Simulation summary

Calculations on the chlorine–vacancy complex (ClO–VO) in monoclinic ZrO2 (S = 1/2 center of charge 0 and roughly C1 symmetry, on one O site coordinated by 3 Zr at 2.09 Å on average and another by 3 Zr at 2.09 Å on average) with HSE06 hybrid DFT yield a total spin-up minus spin-down population of the Cl atoms of 0.03 electrons, a total spin-up minus spin-down population of the O atoms of 0.26 electrons and a total spin-up minus spin-down population of the Zr atoms of 0.71 electrons.